vertical stack of monolayer WS2 (top) and polar monolayer CuGaP2Se6 (bottom), 2×2 on 1×1 cells, the polar layer strained to fit by r2SCAN+rVV10 (remark: not checked against measurements) => biaxial strain ε applied to the CuGaP2Se6 layer 0.47 %, magnitude of the electrostatic potential step across a lone CuGaP2Se6 layer on this lattice 0.358 V, biaxial strain ε applied to the WS2 layer 0.00 %